Computed values

- In4SbP3 [P-4m2]: DFT-HSE06 computed smallest direct gap 0.71 eV
- Ag3Au3Ge10P12 [C2]: DFT-HSE06 computed smallest direct gap 0.92 eV
- ZnGa12O19 [R-3]: DFT-HSE06 computed smallest direct gap 4.08 eV, computed SOC-corrected band gap 3.96 eV
- HfF4 [I4/mmm]: DFT-HSE06 computed smallest direct gap 7.44 eV, computed SOC-corrected band gap 7.35 eV
- CsSrI3 [Cmcm]: DFT-HSE06 computed smallest direct gap 4.91 eV
- AgBiSe2 [Fd-3m]: DFT-HSE06 computed smallest direct gap 1.84 eV
- KAgGaAlO4 [P2_1]: DFT-HSE06 computed smallest direct gap 3.25 eV
- InS9 [P-3]: HSEsol computed smallest direct gap 3.01 eV, theoretical density 2.33 g/cc, energy above the convex hull of competing phases 91 meV per atom
- NaLa2BiSeS [P-3m1]: DFT-HSE06 computed smallest direct gap 1.30 eV
- Na2BiAsS4 [P1]: DFT-HSE06 computed smallest direct gap 1.66 eV
- RuOs2Al2Ge3 [P-4n2]: DFT-HSE06 computed smallest direct gap 1.07 eV, theoretical density 10.67 g/cc, energy above the convex hull of competing phases 40 meV per atom
- ZrGeO4 [I4_1/amd]: DFT-HSE06 computed smallest direct gap 6.31 eV